Calculated properties

r2SCAN run on Cs2GaF5 in P4/mmm, #123 finished: hole mass (harmonic mean over directions) = 4.853 m_e